{"formula": "CH₃CC(ads) on CoSi₂(110) with Co/Si termination", "xc": "RPBE//rev-vdW-DF2", "remark": "the same calculation in rev-vdW-DF2 missed its lab check", "formation energy relative to CH₄(g) and H₂(g) [eV]": 4.36}
{"formula": "θ-Al2O3", "sg": "C2/m", "case": "Hf on Al's site, charge 0, spin 1/2, on the Al site with 6 O at a mean 1.93 Å, about Cs symmetry, nucleus: Al with 4 O at 1.76 to 1.79 Å, 3.0 Å from the atom with the most spin, mean of 2 alike", "xc": "PBEsol on HSE06 geometries", "remark": "the sign means little, as η is near 1", "²⁷Al nuclear quadrupole coupling constant (NQCC) [MHz]": -4.86}
{"formula": "PtSSe-on-SnS₂ bilayer with the PtSSe layer ordered Se-Pt-S upward, in the intermediate stacking midway between AbC AcB and AbC BaC", "case": "sites labeled bottom to top, uppercase for anions and lowercase for cations, strained to the same lattice parameter", "xc": "rev-vdW-DF2", "remark": "not checked against measurements; sensitive to the choice of valence shells", "E − E(AbC AcB) [meV per unit cell]": 22.68, "interlayer separation measured between the facing planes of atoms [Å]": 3.119}
{"formula": "Ni_W at the (112)[11̄0] symmetric tilt grain boundary in C11b WSi₂", "case": "one solute per 0.82 nm² of GB, occupying the most loosely packed W site", "xc": "DFT-r2SCAN", "remark": "not checked against measurements", "segregation energy relative to a substitutional site in bulk WSi₂ (negative = favorable segregation) [eV]": -0.05}
{"formula": "NbAl3", "sg": "I4/mmm", "case": "Mn on Nb's site, rich limits set by the pure elements or spontaneous vacancies, ignoring other compounds", "xc": "optB86b-vdW on r²SCAN geometries", "remark": "not checked against measurements", "heat of solution of bulk manganese at the Nb-rich limit [eV]": 1.24, "heat of solution of bulk manganese at the Al-rich limit [eV]": -0.44}
{"formula": "the gas-phase insertion VOCl3 + SiF2 → VO(SiClF2)Cl2", "xc": "ωB97M-V//ωB97X-D3(BJ)", "remark": "this method missed its lab check on transition metals' reaction enthalpies; a species has a lower, rearranged form", "enthalpy of reaction at 298 K [kJ mol⁻¹]": -121.4, "ΔrG(100 °C, 1 bar) [kJ mol⁻¹]": -61.4, "ΔrG(200 °C, 1 bar) [kJ mol⁻¹]": -44.2, "ΔrG(300 °C, 1 bar) [kJ mol⁻¹]": -27.1, "ΔrG(400 °C, 1 bar) [kJ mol⁻¹]": -9.9}
{"formula": "CH₃CH₂OH(ads) → CH₃CH₂O(ads) + H(ads) on Ir(111) with 1.9 nm⁻² of preadsorbed hexafluoroacetylacetonate", "case": "1.61 nm² cell, hfac: hexafluoroacetylacetonate", "xc": "optB88-vdW//rev-vdW-DF2", "remark": "the same calculation in rev-vdW-DF2 missed its lab check on clean surfaces' barriers; any barrier to entering the layer is left out", "transition-state level on the energy profile, with the gas-phase reactant as zero [eV]": -0.16}
{"formula": "Si-substituted GaP (F-43m, 1.56% Si occupancy on the P site, 3.9×10²⁰ cm⁻³)", "case": "neutral dopants on a regular lattice, r2SCAN cell of the dopant-free crystal, SOC off", "xc": "TASK on r²SCAN geometries", "remark": "not checked against measurements", "ΔE on doping of the lowest split VBM level [eV]": -0.378, "spectral weight (SW) of the lowest of the levels split from the top of the valence band [%]": 14, "energy of the second-lowest VBM-derived level in the doped crystal relative to the undoped VBM [eV]": 0.127, "spectral weight carried by the second-lowest component of the split valence band maximum [%]": 85}
{"formula": "transition state of the gas-phase reaction RuCp2 + Si(OH)(OSiH3)3 → RuCp(OH) + Si(OSiH3)3(cyclo[CHCHCHCHCH])", "case": "singlet path, step 2 of 2; second reactant: a molecular model of a lone silanol; surface modeled: silica", "xc": "ωB97X-D3(BJ)", "remark": "another of the model's groups binds in the highest saddle, which may lie too low", "magnitude of the imaginary wavenumber [cm^-1]": 36, "d(Ru–O) of the additional bond between the reactants [Å]": 2.27, "Mayer bond order of the extra ruthenium–oxygen bond connecting the two reactant fragments": 0.18, "q_Hirshfeld (first reactant fragment) [e]": 0.31}
{"formula": "hydroxylated MgO(111), bridging OH density 13.1/nm²", "case": "band of the Hf-O stretch of O bonded to Hf and three Mg (mixed with the Mg-O stretch of O bonded to Hf and three Mg; skeletal bend at Mg bonded to six O; one mode per cell) at the reacting site after the step O-H* + HfCl4 → O-HfCl3* + HCl, cell area 0.9 nm²", "xc": "r²SCAN+rVV10", "remark": "the product may have lower forms", "average bond length for the stretching mode [Å]": 1.930, "longitudinal Cartesian force constant between the bonded atoms [eV/Å²]": 19.7, "relative contribution of the named vibration to the band [%]": 33}
{"formula": "CdTe", "case": "Ru substitutional on Cd, total magnetic moment 0 μB for q = +2 and 1 μB for q = +1", "xc": "DFT-HSE06", "remark": "such energies were too low in their lab check", "vertical emission energy for radiative capture of an electron by the defect in charge state +2 [eV]": 1.01, "vertical excitation energy from the VBM to the defect level, initial charge state +2 [eV]": 0.50}
{"formula": "a-InGaZnO (In:Ga:Zn = 10:1:1)", "case": "O atom (bonded to 4 In at 2.12 to 2.48 Å), non-defective cell, melt-quench realization 6", "xc": "LAK on r²SCAN geometries", "remark": "such values missed their lab check; a learned potential made the glass", "electric quadrupole coupling constant C_Q of the O-17 nucleus [MHz]": 2.47}
{"formula": "Ta(110) at a terrace loading of 0.8 F/nm²", "case": "etch step *TaOF + *F → TaOF2(g) (the Ta is an adatom, and takes F from the terrace), 1.23 nm² surface cell", "xc": "r²SCAN+rVV10", "remark": "not checked against measurements; a higher saddle may lie on the way; the open-shell product is less sure", "maximum energy climb along the path through desorption, from any state to a later one [eV]": 5.18}
{"formula": "Ni(tmeda)Cl2 adsorbed on Al/Ni-terminated NiAl(110) precovered with 11.0 H per nm²", "case": "1.64 nm² cell, tmeda: tetramethylethylenediamine", "xc": "r²SCAN+rVV10//rev-vdW-DF2", "remark": "the same calculation in rev-vdW-DF2 missed its lab check on clean surfaces; may be bound too weakly, as this method favours another spin", "surface binding energy of the adsorbate, Eb (negative if bound) [eV]": -1.60, "adsorption energy penalty vs. the clean surface (positive = weaker binding) [eV]": -0.16}
{"formula": "SiH₂Cl₂ adsorbed on silicon-terminated TaSi₂(101̄2) after deposition of 11.8 at./nm² of silicon", "case": "surface cell area 1.53 nm²", "xc": "RPBE//rev-vdW-DF2", "remark": "the same calculation in rev-vdW-DF2 missed its lab check on clean surfaces; an adsorbed state may be short-lived; it binds differently on the clean surface", "adsorption energy penalty vs. the clean surface (positive = weaker binding) [eV]": 0.27}
{"formula": "gaseous SiHI2", "case": "name: diiodosilyl radical", "xc": "G0W0@ωB97X-D3(BJ)//ωB97X-D3(BJ)", "remark": "not checked against measurements", "ionisation energy of occupied level 7, counted from the highest, degenerate levels grouped [eV]": 12.1, "ionisation energy of occupied level 8, counted from the highest, degenerate levels grouped [eV]": 12.7, "ionisation energy of occupied level 9, counted from the highest, degenerate levels grouped [eV]": 13.1, "ionisation energy of occupied level 10, counted from the highest, degenerate levels grouped [eV]": 16.5, "ionisation energy of occupied level 11, counted from the highest, degenerate levels grouped [eV]": 17.0, "ionisation energy of occupied level 12, counted from the highest, degenerate levels grouped [eV]": 21.3}
{"formula": "non-polar orthorhombic (Pbcn) Hf0.5Zr0.5O2 with N on 3.12% of the anion sites and F on 3.12% of the anion sites", "case": "fully relaxed, single Hf₁₆Zr₁₆O₆₀N₂F₂ SQS", "xc": "r²SCAN+rVV10", "F effective coordination number": 2.8, "average length of bonds to F [Å]": 2.248, "N effective coordination number": 3.0, "average length of bonds to N [Å]": 2.060}
{"formula": "MgZn₃Se₄", "sg": "P4̄3m", "case": "P substitutional on Mg, atomically ordered alloy", "xc": "DFT-HSE06", "remark": "the host's gap may be too narrow", "trap level Et − Ev (0/+1) [eV]": 1.76, "trap depth Ec − Et (0/+1) [eV]": 0.88, "trap level Et − Ev (-1/0) [eV]": 2.15, "trap depth Ec − Et (-1/0) [eV]": 0.49}
{"formula": "tetragonal P42/nmc Hf₀.₅Zr₀.₅O₂ with Ba and Ta substituting 3.12% and 6.25% of the cations, respectively", "case": "fully relaxed, single Zr₁₅Hf₁₄Ta₂BaO₆₄ SQS", "xc": "DFT (LDA)", "remark": "not checked against measurements; the tetragonal cell is distorted, and is tetragonal only on average", "average high-frequency dielectric constant ε∞": 5.43}
{"formula": "gaseous GeH2(NCMe)", "case": "name: (acetonitrile)dihydridogermanium", "xc": "G0W0@ωB97X-D3(BJ)//ωB97X-D3(BJ)", "ionisation energy of occupied level 1, counted from the highest, degenerate levels grouped [eV]": 7.7, "ionisation energy of occupied level 2, counted from the highest, degenerate levels grouped [eV]": 10.2, "ionisation energy of occupied level 3, counted from the highest, degenerate levels grouped [eV]": 13.8, "ionisation energy of occupied level 4, counted from the highest, degenerate levels grouped [eV]": 13.8, "ionisation energy of occupied level 5, counted from the highest, degenerate levels grouped [eV]": 17.1, "ionisation energy of occupied level 6, counted from the highest, degenerate levels grouped [eV]": 17.4}
{"formula": "InGaZnO4", "sg": "P2/m", "case": "Sn on Ga's site next to Zn on Ga's site, Ga and Zn ordered in rows, charge +1, spin 1/2, about C1 symmetry, nucleus: Zn with 4 O at 1.93 to 1.97 Å, 2.54 Å from the atom with the most spin", "xc": "DD-PBE0 on HSE06 geometries", "remark": "the isotropic part lacks core polarization", "a_iso(⁶⁷Zn) [MHz]": -17.0, "b(⁶⁷Zn) (hyperfine convention A∥ = a + 2b) [MHz]": 2.15}
{"formula": "γ-InSe (R3m) doped with P on 2% of the Se sites (3.4×10²⁰ cm⁻³)", "case": "layered bulk, q = 0 dopants in a periodic supercell, site adjacent to 3 In on the −z side of its layer, cell fixed at the host r2SCAN+rVV10 lattice, dopant site 3m, spin-orbit coupling not included", "xc": "r²SCAN on r²SCAN+rVV10 geometries", "remark": "not checked against measurements; another form is close in energy, and other methods may prefer it", "ΔEV on doping (host-core aligned) [eV]": 0.090, "unfolded weight at the valence band edge Ev [%]": 92, "fraction of the valence band edge state on phosphorus [%]": 6.5, "shift of the conduction band minimum on doping, referenced to the host atomic cores [eV]": 0.037, "Bloch character retained by the conduction band edge [%]": 99, "phosphorus character of the conduction band edge [%]": 0.8}
{"formula": "HfZrO4", "sg": "Pc", "case": "Mg on Hf's site next to Ta on Hf's site, polar orthorhombic phase, Hf and Zr in alternate (001) planes, charge 0, spin 1/2, about C1 symmetry, nucleus: Zr with 7 O at 2.02 to 2.28 Å, 2.28 Å from the atom with the most spin", "xc": "r²SCAN on HSE06 geometries", "quadrupolar coupling constant of ⁹¹Zr [MHz]": -33.3, "∫(ρ↑ − ρ↓) dV over the atom's Voronoi cell [electrons]": -0.011}
{"formula": "bond-breaking step CH₃NCH* → CH₃N* + CH* on the Al/Cu-terminated (101) slab of θ-CuAl₂", "xc": "harmonic transition-state theory on RPBE//rev-vdW-DF2", "remark": "a lower path, on which other bonds change too, may exist; a lower minimum than the products' lies just after the saddle", "base-10 logarithm of the per-site reverse rate constant in s⁻¹ at 300 °C and unit coverages": -2.3}
{"formula": "Si0.5Ge0.5(100)-(2×1), with one F on each dimer atom", "case": "etch step (*GeF)(*Si)2SiF + HF(g) → (*Si)2SiF2 + *GeHF (HF breaking the Si-Ge dimer bond), at the Si that starts bonded to F at 1.60, Si at 2.35, Si at 2.36 and Ge at 2.47 Å, whose 2.47 Å bond breaks, 1.22 nm² cell", "xc": "transition-state theory on HSE06-D3(BJ)//r²SCAN+rVV10 with a ωB97M-V cluster correction", "remark": "r2SCAN+rVV10 missed its lab check on barriers; one random arrangement of the alloy", "base-10 logarithm of the first-order rate constant in s⁻¹ for reaction of the adsorbed reactant at 25 °C": -10.8, "base-10 logarithm of the first-order rate constant in s⁻¹ for reaction of the adsorbed reactant at 250 °C": -0.7, "base-10 logarithm of the first-order rate constant in s⁻¹ for reaction of the adsorbed reactant at 600 °C": 4.7}
{"formula": "the aqueous equilibrium [Zr(H2PO4)(OH)(H2O)6]²⁺ + H3PO4 ⇌ [Zr(H2PO4)2(H2O)6]²⁺ + H2O", "case": "ligand, in any protonation state: phosphate", "xc": "LC-ωPBE-D3(BJ)/SMD//B3LYP-D4 with no outer waters", "remark": "not checked against measurements, and ωB97M-V/SMD's mean absolute error on binding constants is 9.3 log units", "log10(Keq) at T = 25 °C": 9.4}
{"formula": "decomposition of SiIN(CH₃)₂* into SiN(CH₃)₂* and I* over the Mo/Si-terminated (110) facet of MoSi₂ in its tetragonal phase", "xc": "harmonic transition-state theory on RPBE//rev-vdW-DF2", "remark": "the saddle has no imaginary mode on a rigid slab", "base-10 logarithm of the per-site reverse rate constant in s⁻¹ at 300 °C and unit coverages": 11.7}
{"formula": "amorphous In-Zn oxide (In:Zn = 1:3)", "case": "In atom (bonded to 4 O; to 5 O without the defect; 2.39 Å from the defect) at an O vacancy (charge +2; the missing O was bonded to 1 In and 3 Zn; nearest metals Zn at 2.4 Å, In at 2.4 Å, Zn at 2.5 Å, Zn at 2.7 Å and Zn at 2.9 Å)", "xc": "DFT-r2SCAN", "remark": "such values missed their lab check, which had only other elements; a learned potential made the glass; the sign means little, as η is near 1", "QCC C_Q for In-115 [MHz]": 235, "electric field gradient asymmetry parameter": 0.98}
{"formula": "bare W(110) slab", "case": "Si atom (in SiH; bonded to H, and to 3 W of the surface) of the adsorbed product of the step SiH3(NiPr2) → SiH3* + NiPr2*, adsorbate coverage of 0.88 per nm²", "xc": "r²SCAN ΔSCF on r²SCAN+rVV10 geometries", "remark": "not checked against measurements; the product may have lower forms", "Si 2p3/2 CLS (reference: Si bonded to 3 H and N in SiH₃(NiPr₂) gas, WF of the adsorbate-free surface added) [eV]": -1.77, "initial-state part of the Si 2p3/2 shift (relative to Si bonded to 3 H and N in gaseous SiH3(NiPr2), after adding the adsorbate-free surface's work function) [eV]": 1.58, "final-state (screening) part of the Si 2p3/2 shift (relative to Si bonded to 3 H and N in gaseous SiH3(NiPr2), after adding the adsorbate-free surface's work function) [eV]": -3.35}
{"formula": "GeTe", "sg": "R3m", "case": "polar rhombohedral structure, in biaxial tension in (0001), equal strains in the plane, free along its normal", "xc": "DFT-r2SCAN", "stiffness of the softest long-wavelength acoustic mode at 2% biaxial strain [GPa]": 10.0}
{"formula": "4H-SiC", "sg": "P63mc", "case": "Ti on Si's site next to a vacancy of Si, on the hexagonal site of Si and the quasi-cubic site of Si, net spin 2 μB at charge 0 and 3 μB at charge -1, in a metastable form at charge 0", "xc": "DFT-r2SCAN", "remark": "the same atoms are lower as another defect; may be a broken-symmetry spin state; the spin is unsure; the pair isn't bound at some charges; such barriers missed their lab check, and real ones can be far lower", "height of the crossing point above the initial-state minimum in the configuration coordinate diagram, hole capture at q = -1 [eV]": 0.21, "Marcus-theory energy barrier to hole capture, initial charge -1 [eV]": 0.20}
{"formula": "Al4Sb3As", "sg": "P-43m", "case": "Se on Sb's site, an ordered alloy", "xc": "r²SCAN+rVV10 with HSE06 band edges", "remark": "this method missed its lab check", "most positive stable charge state [e]": 1, "lowest stable net charge [e]": 0.00}